DFT (PBEsol) gives the (010) surface plane of La6GeTe5 (space group C2/m) (13.5-Å-thick slab) a density of states N(E) averaged over approximately EF ± 0.2 eV of 0.606 states/eV per atom.

HSE06 hybrid DFT predicts that the (101) surface of YGa6 (space group P4/nbm) (11.6 Å film) (remark: doubtful) has a density of states N(E) averaged over approximately EF ± 0.2 eV of 0.225 states/eV per atom.

r2SCAN meta-GGA predicts that a (010) film of Pt5Ni (about 12 Å thick, with Pd for the outermost Pt) has a density of states N(E) averaged over approximately EF ± 0.2 eV of 1.289 states/eV per atom, a spin polarisation of the electronic states near the Fermi level of -32.48 % and a maximum site-projected spin moment of 1.114 Bohr magnetons.

LDA (VWN) gives TaPt (space group P4/mmm) a density of states N(E) averaged over approximately EF ± 0.2 eV of 0.564 states/eV per atom and a Fermi-surface average of vF of 6.410 10⁵ m/s.

HSE06 hybrid DFT predicts that the (001) surface plane of CaPtP (space group P213) (9.3-Å-thick slab) has a density of states N(E) averaged over approximately EF ± 0.2 eV of 0.292 states/eV per atom.

DFT-LDA predicts that the (100) surface of Mg2Ga2Al3 (space group C2/m) (9.5 Å film) has a density of states N(E) averaged over approximately EF ± 0.2 eV of 0.287 states/eV per atom.

r2SCAN+D4 predicts that the (101) surface of ThAsS (space group P4/nmm) (14.3 Å film) has a density of states N(E) averaged over approximately EF ± 0.2 eV of 0.384 states/eV per atom.

r2SCAN meta-GGA predicts that the (110) surface plane of Ni3Te2Se4 (space group C2/m) (7.2-Å-thick slab) has a density of states N(E) averaged over approximately EF ± 0.2 eV of 0.587 states/eV per atom.

OFR2 predicts that the (110) surface plane of Hf2VC3 (space group I4/mmm) (9.0-Å-thick slab) has a density of states N(E) averaged over approximately EF ± 0.2 eV of 0.298 states/eV per atom.

r2SCAN+D3(BJ) gives the (100) surface of Ti4Nb4Rh (space group I4/mmm) (9.6 Å film) a density of states N(E) averaged over approximately EF ± 0.2 eV of 1.089 states/eV per atom.

r2SCAN+D3(BJ)-ATM predicts that the (10-10) surface plane of Hf3Ir3GaGe2 (space group P-62m) (22.5-Å-thick slab) has a density of states N(E) averaged over approximately EF ± 0.2 eV of 0.408 states/eV per atom.

DFT (PBEsol) predicts that a thin film exposing the (100) face of Pd7In (≈8 Å thick, In → Cd substitution at the outermost In sites) has a density of states N(E) averaged over approximately EF ± 0.2 eV of 1.462 states/eV per atom.